fully passivated Si(100)-2×1 with one NH$_{2}$ on each dimer atom along one side of the row and one H on each along the other, band of the Si-N stretch of NH2 bonded to Si (mixed with the motion of the slab's own bonds; one mode per cell) at the reacting site before the step N-H* + SiMe3(NMe2) → N-SiMe3* + HNMe2, in-plane cell area of 1.2 nm² by PBEsol (remark: not checked against measurements) => out-of-plane IR intensity per cell 10 km/mol
Pca2₁ Hf$_{0.5}$Zr$_{0.5}$O$_{2}$ with 3.12% C on the cation sites, zero stress, one Zr$_{16}$Hf$_{15}$CO$_{64}$ SQS supercell, coherent switching path through the t-phase by r2SCAN (remark: not checked against measurements; the tetragonal structure is distorted) => activation barrier for ferroelectric switching 89.0 meV per formula unit, ΔE between final and initial polarization states, E$_{final}$ − E$_{initial}$, with dopants kept on their original sites -0.1 meV per formula unit, spontaneous polarization P$_{s}$ (half the switched charge along c) 49.8 μC/cm²
aqueous conversion of [Bi(C3H4N2)(OH)(H2O)4]²⁺ (pentagonal pyramidal, singlet, ligand bound by 1 ring N, protonated at ring N) to [Bi(C3H4N2)(OH)(H2O)3]²⁺ (square pyramidal, singlet, ligand bound by 1 ring N, protonated at ring N), balanced by liquid water; ligand, in any protonation state: pyrazole by r²SCAN-D4/SMD//B3LYP-D4 with no outer waters (remark: not checked against measurements) => change in standard Gibbs free energy at 25 °C 2.2 kJ/mol
gaseous MoClBr4, name: tetrabromochloromolybdenum by PBE0-D3(BJ)//ωB97X-D3(BJ) (remark: not checked against measurements) => vertical ionization potential 8.90 eV, VEA 3.43 eV, electron affinity E(optimized neutral) − E(optimized anion) 4.13 eV, VDE (anion) 4.16 eV
amorphous InGaZnO$_{4}$ cooled from the melt at 270 K/ps, O atom (of a hydroxyl; neighbours Zn at 2.09 Å (which has 4 O), In at 2.28 Å (6 O), In at 2.52 Å (6 O); H at 0.977 Å; 0.98 Å from the defect) at interstitial H (charge +1; as a hydroxyl; nearest metals Zn at 2.4 Å, Zn at 2.6 Å, In at 2.7 Å, Ga at 3.0 Å and In at 3.0 Å) by r2SCAN (remark: such values missed their lab check; a learned potential made the glass; includes a lasting rearrangement of the glass; the sign means little, as η is near 1) => ¹⁷O quadrupole coupling constant (C_Q) -4.94 MHz, quadrupolar asymmetry parameter η$_{Q}$ 0.92
monoclinic HfO$_{2}$, nearest-neighbor V$_{\mathrm{Hf}}$–V$_{\mathrm{O}}$ pair, charge -1, spin 1/2, on the O site with 3 Hf at a mean 2.08 Å, about C1 symmetry, nucleus: Hf with 7 O at 2.01 to 2.26 Å, 2.12 Å from the atom with the most spin by HSE06 (remark: this charge is never the stable one; the isotropic part lacks core polarization) => A$_{iso}$(¹⁷⁷Hf) -22.2 MHz, axial hyperfine constant b of hafnium-177 with A∥ = a + 2b -0.90 MHz
dissociative electron ionisation of an isolated AsH$_{3}$ molecule into AsH$_{2}$⁺, atomic hydrogen and 2 outgoing electrons by B2GP-PLYP-D3(BJ)//ωB97X-D3(BJ) (remark: this method's mean absolute error is over its lab check's limit) => 0 K thermochemical limit for the reaction 12.38 eV
polar orthorhombic (Pca21) Hf0.5Zr0.5O2 with La on 12.5% of the cation sites and W on 6.25% of the cation sites, stress-free, one quasi-random Hf13Zr13La4W2O64 cell by HSE06 (remark: not checked against measurements) => lattice parameter a 5.376 Å, b-axis lattice constant 5.118 Å, c lattice parameter 5.159 Å
RuTaTe$_{4}$ [Pmn2$_{1}$], relaxed using the r2SCAN functional, a the shortest axis and c the longest by HSE06 (remark: without dispersion, so weakly bound layers or chains may lie too far apart) => mean Fermi velocity v$_{F}$ 3.87 ×10⁵ m/s
Cu_6 on TiN(111) with the next N plane completely substituted by F, adsorption only, no surface reaction by r²SCAN+rVV10 (remark: this method missed its lab check; an idealized termination) => energy of the heaped or upright form less the flat-lying form -0.13 eV
bare Ru(0001) surface, reaction CoCp(CO)2 → C7H4CoO2* + H* (by C-H scission; CoCp(CO)2 = dicarbonyl(cyclopentadienyl)cobalt), surface cell area 1.01 nm², p = 10 Pa by transition-state theory on rev-vdW-DF2//r²SCAN+rVV10 (remark: this method missed its lab check on sticking probabilities; a lower path may exist; assumes that the H is carried off; with estimated vibrations) => log10(r$_{net}$ / s⁻¹) per site at 150 °C, competing reactions neglected 4.3, log10(r$_{net}$ / s⁻¹) per site at 250 °C, competing reactions neglected 4.2, log10(r$_{net}$ / s⁻¹) per site at 350 °C, competing reactions neglected 4.2, log10(r$_{net}$ / s⁻¹) per site at 450 °C, competing reactions neglected 4.2
the gas-phase abstraction SiH2I2 + CH3 → SiHI2 + CH4 by PBE0-D3(BJ)//ωB97X-D3(BJ) (remark: the same calculation in ωB97M-V missed its lab check on activation energies) => enthalpic barrier at 298 K from infinitely separated reactants along the doublet reaction path 2.4 kJ/mol
isolated nickel adatom on an unsupported 2H-WSe$_{2}$ monolayer by r²SCAN+rVV10+SOC (remark: such values missed their lab check) => charge-state transition level (+1/0) referenced to the VBM -0.36 eV, charge-state transition level (+1/0) under the CBM 1.77 eV, vacuum-referenced (+1/0) charge transition level -5.45 eV
Be + Cl system (two neutral atoms in free space), lowest state identified, atoms colliding head-on, vs. initial relative kinetic energy by scalar-relativistic Hartree-Fock (remark: not checked against measurements) => minimum approach distance at an energy of 1000 eV 0.2651 Å, minimum approach distance at an energy of 3000 eV 0.1425 Å
near-interface Ga dangling bond with three N back-bonds at SiO$_{2}$ on both polar faces of GaN, 0.7 Å into the GaN from interface 1, the Ga face, (0001), of GaN against SiO2, total charge 0, reaction: among the atoms of Ga• + HF, a step that breaks Ga-O, Ga-F, Ga-O and O-H and forms Ga-F and H-H by HSE06 (remark: one path at one site in one model; an end point may not be fully relaxed; may include a change elsewhere in the stack; not checked against measurements) => formation energy of the final state from the neutral dangling bond and gas-phase HF -0.59 eV, reaction energy ΔE$_{r}$ with non-interacting reactants and non-interacting products 0.66 eV
α-cristobalite SiO2(101) with 4.9 single silanols per nm², reaction O-WF5* + SiH4 → O-WHF4* + SiH3F (ligand swap with a co-reactant; following O-H* + WF6 → O-WF5* + HF; the grafted W is bonded to one O of the surface), 1.63 nm² cell by transition-state theory on rev-vdW-DF2//r²SCAN+rVV10 (remark: not checked against measurements) => base-10 logarithm of the per-site rate (s⁻¹, per free site) of barrier crossing from the gas at 1 Torr and 100 °C -10.6, base-10 logarithm of the per-site rate (s⁻¹, per free site) of barrier crossing from the gas at 1 Torr and 200 °C -8.0, base-10 logarithm of the per-site rate (s⁻¹, per free site) of barrier crossing from the gas at 1 Torr and 300 °C -6.3, base-10 logarithm of the per-site rate (s⁻¹, per free site) of barrier crossing from the gas at 1 Torr and 400 °C -5.1, log10 of the rate constant in s⁻¹ from the adsorbed state at 100 °C -4.0, log10 of the rate constant in s⁻¹ from the adsorbed state at 200 °C -1.0
elementary step Al(CH$_{2}$CHCH$_{2}$)I$_{2}$* → Al(CH$_{2}$CHCH$_{2}$)I* + I* at the Al/Ni-terminated (110) surface of NiAl by rev-vdW-DF2 => Al-I bond length in the transition state (breaking bond) 4.05 Å, modulus of the imaginary harmonic frequency of the transition structure on a rigid slab 21 cm^-1, total net Bader charge of the adsorbed species in the TS geometry -0.15 e, ΔZPE‡ (forward) 0.00 eV
*CH$_{3}$CH$_{2}$CH$_{2}$CH$_{2}$ → *CH$_{3}$CH$_{2}$CH$_{2}$CH + *H over Ir(111) by r²SCAN+rVV10//rev-vdW-DF2 (remark: not checked against measurements) => energy change of the surface reaction, each species adsorbed on its own -0.24 eV
monoclinic ZrO$_{2}$ [P2$_{1}$/c], Cr$_{\mathrm{Zr}}$ by r2SCAN => nearest-neighbour Cr–O distance, charge state +2 1.67 Å, Cr dopant offset from the lattice site at q = +2 0.26 Å, nearest-neighbour Cr–O distance, charge state -2 1.96 Å, Cr dopant offset from the lattice site at q = -2 0.50 Å
gas-phase reaction Ge(NEtMe)2 → GeH(NEtMe) + MeN=CHMe by CCSD(T)//PBE0-D3(BJ) (remark: not checked against measurements) => H$_{TS}$ − H$_{reactants}$ at 298 K, single step 153.2 kJ/mol
zinc blende AlN with Zn on 8.33% of the cation sites and V on 4.17% of the cation sites, stress-free, one quasi-random Al42Zn4V2N48 cell by PBEsol (remark: not checked against measurements) => energy difference from the wurtzite phase, E − E$_{wurtzite}$ 73.7 meV per formula unit
Be + B system (two neutral atoms in free space), lowest state found, classical two-body scattering using the repulsive portion of V(R), COM collision energy by scalar-relativistic ωB97M-V (remark: not checked against measurements) => diffusion cross-section Q⁽¹⁾ at E = 100 eV 0.888 Å², diffusion cross-section Q⁽¹⁾ at E = 300 eV 0.364 Å², diffusion cross-section Q⁽¹⁾ at E = 1000 eV 0.115 Å², diffusion cross-section Q⁽¹⁾ at E = 3000 eV 0.0299 Å²
fluorinated rutile SnO$_{2}$(110) (9.3 F/nm²), reaction Sn* + F* + CH3OH(g) → Sn(OCH3)* + HF(g) at a top Sn atom (originally bonded to 5 O and 1 F), surface area of 1.29 nm² per cell by HSE06-D3(BJ)//r²SCAN+rVV10 (remark: not checked against measurements; a state may be metastable; sensitive to the slab's thickness) => reaction energy of ligand uptake 0.17 eV
bare Cu(111) surface, reaction SiH2Cl2 → SiH2Cl* + Cl* (dissociative adsorption), A = 0.88 nm² per surface cell by RPBE//r²SCAN+rVV10 (remark: not checked against measurements) => binding energy before reaction (negative if bound) 0.58 eV, E(product) − E(separated reactants) 0.37 eV, energy of reaction from isolated reactants to product, at the best site identified 0.33 eV